Computed values

Crystal	Case	Method	Remark	Result
HfO2(-111) (monoclinic, hydroxylated, 2.3 terminal OH + 2.3 bridging OH + 2.3 H2O per nm²)	N atom (in C8H25N4Sn; bonded to 2 C and Sn, and to Hf of the surface) of reacted Sn(NMe2)4 (turned into C8H25N4Sn (with H from the slab, on Hf and O)), adsorbed at an areal density of 0.76/nm²	r²SCAN ΔSCF on r²SCAN+rVV10 geometries	its lab check passed, but had no case like this; other products may be lower	core-level N 1s binding energy (from the vacuum level of the adsorbate-free surface, calibrated to one measured line) 402.95 eV
clean β-Si3N4(0001) surface	N atom (in C8H21N2Si; bonded to 2 C and Si, and to Si of the surface) of reacted SiH2(NEt2)2 (split into C8H21N2Si (on N and Si) and H (on Si)), adsorbed at an areal density of 0.67/nm²	PBEsol ΔSCF on r²SCAN+rVV10 geometries	its lab check passed, but had no case like this; the surface is metastable, as it has a lower form; other products may be lower	core-level N 1s binding energy (from the vacuum level of the adsorbate-free surface, calibrated to one measured line) 405.99 eV; core-level N 1s binding-energy shift (relative to the substrate's own line) 3.18 eV